Calculated properties

Task: estimate the DFT-PBEsol result for a 5-atom Sb cluster on monolayer 1T-PtSe2 (unreacted with the surface) (remark: the same calculation in r2SCAN+rVV10 missed its lab check; the flat form isn't level).
Answer: energy of the heaped or upright form less the flat-lying form -0.90 eV

Task: estimate the DFT-PBEsol result for a cluster of 2 Sn atoms on the bare RuO2(110) surface (non-reacted adsorption configuration) (remark: the same calculation in r2SCAN+rVV10 missed its lab check; the slab's magnetism may be an artefact).
Answer: energy of the heaped or upright form less the flat-lying form 3.14 eV

Q: What does rev-vdW-DF2 give for a cluster of 5 iron atoms on hydroxylated monoclinic HfO2(-111) with terminal and bridging OH densities of 2.3 and 2.3 per nm² (non-reacted adsorption configuration) (remark: the same calculation in r2SCAN+rVV10 missed its lab check; rests on an intact structure that is metastable against reacting with the surface; the flat form isn't level)?
A: The energy of the heaped or upright form less the flat-lying form is -1.21 eV.

Task: estimate the r²SCAN+rVV10 result for a 5-atom Mg cluster on Ru(0001) covered by a full monolayer of H in fcc hollow sites (non-reacted adsorption configuration) (remark: this method missed its lab check).
Answer: energy of the heaped or upright form less the flat-lying form 0.69 eV

Q: What does r²SCAN+rVV10 give for Mo_5 supported on adsorbate-free hexagonal-phase La2O3(0001) (non-reacted adsorption configuration) (remark: this method missed its lab check)?
A: The energy of the heaped or upright form less the flat-lying form is -0.28 eV.

Q: What does rev-vdW-DF2 give for Re_3 cluster on monolayer WS2 (non-reacted adsorption configuration) (remark: the same calculation in r2SCAN+rVV10 missed its lab check; rests on an intact structure that is metastable against reacting with the surface)?
A: The energy of the heaped or upright form less the flat-lying form is -1.27 eV.

Q: What does r²SCAN+rVV10 give for a 4-atom gold cluster supported on β-Si3N4(10-10) bearing 4.5 NH2 and 4.5 NH per square nanometre (non-reacted adsorption configuration) (remark: this method missed its lab check; may include a change of the surface itself)?
A: The energy of the heaped or upright form less the flat-lying form is 0.35 eV.

Q: What does DFT-PBEsol give for a cluster of 3 Sb atoms on a 4H-SiC(0001) surface whose top-layer Si atoms are each terminated by a single H (non-reacted adsorption configuration) (remark: the same calculation in r2SCAN+rVV10 missed its lab check)?
A: The energy of the heaped or upright form less the flat-lying form is 0.01 eV.

Task: estimate the DFT-PBEsol result for Au_2 adsorbed on the (2×1) O/W(110) surface with 0.50 ML O in triply coordinated sites (non-reacted adsorption configuration) (remark: the same calculation in r2SCAN+rVV10 missed its lab check).
Answer: energy of the heaped or upright form less the flat-lying form 1.43 eV

Task: estimate the RPBE result for a cluster of 4 Pt atoms on the bare RuAl(110) surface (non-reacted adsorption configuration) (remark: the same calculation in r2SCAN+rVV10 missed its lab check; a larger cell may hold a lower, longer shape).
Answer: energy of the heaped or upright form less the flat-lying form 1.18 eV

Q: What does r²SCAN+rVV10 give for 5-atom rhenium cluster on the (111) surface of iridium (non-reacted adsorption configuration) (remark: this method missed its lab check)?
A: The energy of the heaped or upright form less the flat-lying form is 0.57 eV.

Q: What does r²SCAN+rVV10 give for a 4-atom Nb cluster on bare β-Mo2N(001) (unreacted with the surface) (remark: this method missed its lab check; the slab's magnetism may be an artefact)?
A: The energy of the heaped or upright form less the flat-lying form is 2.43 eV.

Task: estimate the DFT-PBEsol result for 4-atom rhenium cluster on the (110) surface of tantalum (non-reacted adsorption configuration) (remark: the same calculation in r2SCAN+rVV10 missed its lab check).
Answer: energy of the heaped or upright form less the flat-lying form 2.19 eV

Q: What does rev-vdW-DF2 give for a 5-atom Zn cluster on bare rutile TiO2(110) (unreacted with the surface) (remark: the same calculation in r2SCAN+rVV10 missed its lab check; depends on the slab's thickness; the flat form isn't level)?
A: The energy of the heaped or upright form less the flat-lying form is 0.01 eV.

Task: estimate the DFT-PBEsol result for Mg_4 cluster on α-cristobalite SiO2(101) with 4.9 single silanols per nm² (non-reacted adsorption configuration) (remark: the same calculation in r2SCAN+rVV10 missed its lab check; may include a change of the surface itself).
Answer: energy of the heaped or upright form less the flat-lying form -0.84 eV

Q: What does rev-vdW-DF2 give for Pd_4 cluster on monolayer MoSe2 (non-reacted adsorption configuration) (remark: the same calculation in r2SCAN+rVV10 missed its lab check)?
A: The energy of the heaped or upright form less the flat-lying form is -0.15 eV.